1. pristine (100) surface of TiN, reaction C12H28NSi* + H2 → SiMe2(nOct)(NMe2) + H* at a full inhibitor layer of (dimethylamino)dimethyl(octyl)silane (bound by SiMe2(nOct)(NMe2) → SiC12H28N* + ½ H2; 1.1 per nm²), 1.78 nm² cell: RPBE//r2SCAN+rVV10 (remark: r2SCAN+rVV10 missed its lab check on layers' densities and losses; crowded by its periodic images; the reference surface relaxed to a lower form) activation barrier relative to the adsorbed state 0.90 eV, TS energy relative to separated reactants 1.18 eV
2. aminated monoclinic HfO2(001), with 3.8 bridging NH2 and 3.8 bridging OH per nm², reaction O-H* + MoCl5 → O-MoCl4* + HCl, 1.06 nm² cell: HSE06-D3(BJ)//r2SCAN+rVV10 (remark: r2SCAN+rVV10 missed its lab check on barriers; the adsorbed molecule has a nearly broken bond; the slab has a lower form) activation barrier relative to the adsorbed state 0.65 eV